First-principles data

PBE0-D3(BJ)//ωB97X-D3(BJ) gives the gas-phase protolysis MoH2Cp2 + N2H4 → MoH2(NH2NH)Cp + CpH (remark: the same calculation in ωB97M-V missed its lab check on transition metals' reaction enthalpies) a 298 K reaction enthalpy of 147.5 kJ/mol.
RPBE//PBE0-D3(BJ) predicts that the gas-phase reaction AlH2(EtCp) → AlH + EtCpH (EtCpH: 1-ethylcyclopentadiene) (remark: not checked against measurements) has a ΔH_298K of reaction of 169.3 kJ/mol.
ωB97M(2)//PBE0-D3(BJ) predicts that the gas-phase reaction Ir(MeCp)(cod) + NH3 → Ir(NH2)(cod) + MeCpH (cod: 1,5-cyclooctadiene) (remark: not checked against measurements; a species has a lower, rearranged form) has a ΔH_298K for the reaction of 253.6 kJ/mol.
ωB97M-V//PBE0-D3(BJ) predicts that the gas-phase reaction TiI4 + H2 → TiHI3 + HI (remark: not checked against measurements) has a ΔH_298K for the reaction of 144.7 kJ/mol, a Gibbs free energy of reaction at 298 K and 1 bar of 129 kJ/mol, a Gibbs free energy of reaction at 500 K and 1 bar of 118 kJ/mol and a Gibbs free energy of reaction at 700 K and 1 bar of 106 kJ/mol.
ωB97M-V//PBE0-D3(BJ) gives the gas-phase reaction BCl2(NHtBu) → BCl2(NH2) + Me2C=CH2 (remark: not checked against measurements) a ΔH_298K for the reaction of 63.6 kJ/mol, a Gibbs free energy of reaction at 298 K and 1 bar of 10 kJ/mol, a Gibbs free energy of reaction at 500 K and 1 bar of -28 kJ/mol and a Gibbs free energy of reaction at 700 K and 1 bar of -65 kJ/mol.
PBE0-D3(BJ) gives the gas-phase reaction Ti(N(CH3)2)4 → TiH(N(CH3)2)3 + CH3NCH2 (remark: not checked against measurements) a ΔH_298K of reaction of 201.2 kJ/mol and a reaction entropy at 298 K and 1 bar of 166 J/(mol K).
CCSD(T)//PBE0-D3(BJ) predicts that the gas-phase reaction TiF4 + H2O → TiF3(OH) + HF (remark: not checked against measurements) has a ΔH_298K for the reaction of 33.9 kJ/mol.
ωB97M(2)//PBE0-D3(BJ) gives the gas-phase reaction Ge(OtBu)4 + H2O → Ge(OH)(OtBu)3 + tBuOH (remark: not checked against measurements) a ΔH_298K for the reaction of 9.3 kJ/mol.
CCSD(T)//ωB97X-D3(BJ) predicts that the gas-phase silylation Rh(CH2CHCHCH2)Cp + SiH4 → Rh(CH2CHCHCH2)(SiH3) + CpH (remark: not checked against measurements) has a 298 K reaction enthalpy of 195.9 kJ/mol.
PBE0-D3(BJ) predicts that the gas-phase reaction Ta(NtBu)(NMe2)3 + NH3 → Ta(NtBu)(NH2)(NMe2)2 + HNMe2 (remark: not checked against measurements) has a ΔH_298K for the reaction of 13.7 kJ/mol and a reaction entropy at 298 K and 1 bar of 38 J/(mol K).
ωB97M-V//PBE0-D3(BJ) predicts that the gas-phase reaction Ta(CH3)3Cl2 → Ta(CH3)Cl2 + C2H6 (remark: not checked against measurements; spin-contaminated; a ground state's spin is unsure) has a ΔH_298K of reaction of 156.6 kJ/mol.
PBE0-D3(BJ) predicts that the gas-phase reaction Ti(CH3)Cl3 → Ti(CH3)Cl2 + Cl (remark: not checked against measurements) has a ΔH_298K of reaction of 405.6 kJ/mol and a reaction entropy at 298 K and 1 bar of 151 J/(mol K).
rev-vdW-DF2//PBE0-D3(BJ) predicts that the gas-phase reaction SiH4 → SiH2 + H2 (remark: the same calculation in ωB97M-V missed its lab check) has a ΔH_298K of reaction of 229.0 kJ/mol.
optB88-vdW//PBE0-D3(BJ) predicts that the gas-phase reaction AlH2(hfac) → Al(hfac) + H2 (hfac: hexafluoroacetylacetonate) (remark: not checked against measurements) has a ΔH_298K of reaction of 118.1 kJ/mol.
ωB97M(2)//PBE0-D3(BJ) gives the gas-phase reaction Al(N(CH3)2)2(CH3O) → Al(N(CH3)2)2 + CH3O (remark: not checked against measurements) a ΔH_298K of reaction of 477.1 kJ/mol.
r2SCAN-D4//PBE0-D3(BJ) gives the gas-phase reaction SiH3Cl + NH3 → SiH2Cl(NH2) + H2 a ΔH_298K for the reaction of -57.4 kJ/mol.